Calculated properties

When a random alloy of Cu0.333Ag2.667AsS4 (Pmn21) is calculated with HSE, the calculated bowing constant of the band gap is 0.23 eV.
When a (11-21)-oriented DyMgIn surface (P-62m, No. 189) (outermost layer MgIn, subsurface Dy and, on the other side, outermost layer 2 In, subsurface 2 Dy) is calculated with r²SCAN, the average surface energy is 1.11 J m⁻² and the mean tensile surface stress τ (in-plane average) is 0.7 N/m.